Simulation summary

formula & space group & system & functional & remark & result \\
\hline
Ca8 Cu7 F32 K1 & Cmmm, no. 65 & - & r2SCAN+U & - & cell volume per atom 13.1 A^3/atom \\
Al4 O9 Zn3 & C2/m, no. 12 & - & HSE & - & enthalpy of formation -2.42 eV per atom \\
Ca2 O5 Sc2 & Cmcm, no. 63 & - & r²SCAN & - & ρ 3.73 g/cm^3; signed distance to the hull of all other phases (positive above) 34 meV per atom; E$_{coh}$ per atom 6.48 eV per atom \\
FeNiSi4 & I41/amd & (112) surface & r²SCAN & - & hydrogen adsorption energy calculated with the r²SCAN functional -0.58 eV; sulfur adsorption energy calculated with the r²SCAN functional -1.12 eV; hydrogen adsorption energy minus sulfur adsorption energy with the r2SCAN meta-GGA functional 0.53 eV \\
Ba1 P2 Si1 & C2/c, no. 15 & P-site vacancy (VP) & the study of a defect in HSE06 (with r2SCAN's lattice and size correction) & - & depth of the deepest anion vacancy level from the nearest band edge (HSE06) 0.53 eV \\
(101)-oriented Ag1 In1 S1 Se1 surface & I2$_1$2$_1$2$_1$, no. 24 & - & r2SCAN+rVV10 & - & E$_{surf}$ 0.51 J/m² \\
Heusler Ru$_2$HfSn & - & - & r2SCANh & - & magnetization M 0.00 Bohr magnetons per atom \\
Ca10 O26 P6 & P1, no. 1 & - & r²SCAN & - & ρ 3.15 g/cm^3; signed distance to the hull of all other phases (positive above) 15 meV per atom; E$_{coh}$ per atom 5.81 eV per atom \\
(001)-oriented C1 La3 Sb1 surface & Pnma, no. 62 & - & r²SCAN & - & electron work function 2.52 eV \\
Mg7Pt23Au4 & Cmmm & (010) surface & r²SCAN & - & electron work function 5.48 eV \\
Pb19Ti6RuO14I36 & P3 & - & r²SCAN & - & enthalpy of formation -1.34 eV per atom \\
Ba1 Hf1 P2 & R-3m, no. 166 & - & r²SCAN & - & ρ 6.39 g/cm^3; signed distance to the hull of all other phases (positive above) 20 meV per atom; E$_{coh}$ per atom 5.14 eV per atom; N(E$_F$) 0.12 per eV per atom \\
(01-13)-oriented Hf1 N2 Sc1 surface & P-3m1, no. 164 & - & r²SCAN & - & electron work function 2.98 eV \\
(11-2)-oriented Ge1 Sr4 Te2 surface & Cc, no. 9 & - & r2SCAN+rVV10 & may be polar & E$_{surf}$ 0.74 J/m² \\
NaZnAs & P4/nmm & - & HSE & - & enthalpy of formation -0.51 eV per atom \\
MgBe3Te4 & Pmn21 & - & r2SCAN+rVV10, without spin-orbit coupling, over all directions & - & electron effective mass m* 0.41 m_e \\